DFT results

HISS predicts that a (0001)-oriented surface of Fe6Ga (space group R-3m) (5.7 Å thick layer) (remark: doubtful: it includes the strain energy of another functional's geometry) has a specific surface energy of 2.37 J/m^2.